Simulation summary

| Compound | Space group | System | Method | Remark | Result |
|---|---|---|---|---|---|
| tetragonal I3Li7O2 | I4/mmm | - | r2SCAN+D4 | - | static dielectric constant κ 11 |
| tetragonal Cs5CuO2Te | P4/mmm | under 0.5 GPa | r²SCAN | doubtful | static dielectric constant κ 10 |
| MnAl5 | P-62m | +0.5% biaxial strain in the (0001) plane | r²SCAN | - | strain perpendicular to the (0001) plane -0.241 % |
| hexagonal Ag3Ga | P-6m2 | - | MS-PBEl | doubtful | average vF 11.14 10⁵ m/s |
| cubic F6InMg | Fm-3m | - | HSE | - | near-Fermi-level density of states (DOS, window half-width ≈ 0.2 eV) 0.986 states/eV per atom; polycrystalline shear modulus in the Voigt-Reuss-Hill approximation 20.11 GPa; polycrystalline Young's modulus (Hill) 55.10 GPa; c11 156.5 GPa; c12 27.80 GPa; c44 6.71 GPa |
| monoclinic ordered Mg0.5Cd0.25Zn0.25Se0.5S0.5 | C2 | - | PET-OMAD-S (machine-learned potential) | - | polycrystalline shear modulus in the Voigt-Reuss-Hill approximation 17.65 GPa; polycrystalline Young's modulus (Hill) 47.89 GPa; maximum zone-centre vibrational frequency of the computational cell 339.4 cm-1; alloy formation enthalpy from the I-42m parent compounds Mg2CdZnSe4 and Mg2CdZnS4 3.871 meV/atom; isotropic Poisson ratio (VRH) 0.357; longitudinal sound velocity vl (polycrystalline) 4.504 km/s |
| Mn3HgSe2Te2 | P3m1 | - | HSE | not the ground state | net magnetization 1.9 μB per atom |
| monoclinic Al2GaV3Zn6 | C2/m | (001) biaxial strain, ε∥ = -2.25%, ε⊥ = 0 | PET-OMat-S (machine-learned potential) | - | minimum optical phonon frequency ω_min at the Γ point (imaginary modes negative) 117.7 cm-1 |
| tetragonal LuNbO8Si2 | I-4m2 | - | GGA-PBEsol | - | static dielectric constant κ 14 |
| monoclinic Ge2Se6Sn | C2/m | lattice parameters set to SnPt2Se6 values | DFT-LDA | - | near-Fermi-level density of states (DOS, window half-width ≈ 0.2 eV) 0.419 states/eV per atom |
| beta-O3W | Pbcn | [100] axis strained by +1%, remaining dimensions unchanged | HSE | without LO-TO splitting | top zone-centre optical mode 1106 cm-1 |
| monoclinic AgIn2Zn | Pm | - | r²SCAN | - | longitudinal sound velocity vl (polycrystalline) 3.160 km/s; shear sound speed (polycrystalline) 1.462 km/s; ΘD (elastic) 177.9 K |
| tetragonal Ga4InRhY | P4/mmm | - | GGA-PBEsol | - | bulk modulus B 95 GPa |
| YSc2InN4 | P4/mmm | +2% biaxial strain in the (001) plane, other dimensions held | mBJ | - | calculated electronic band gap 1.1 eV |
| orthorhombic C2RhY | Amm2 | - | r²SCAN | - | intrinsic resistivity at 300 K 49 μΩ·cm |
| trigonal Se | P3121 | +1.6% biaxial strain in the (11-20) plane, other dimensions held | r2SCAN+D3(BJ) | - | E(ε) − E(0) 2.919 meV/atom; mean biaxial stress (tension positive) 1.131 GPa |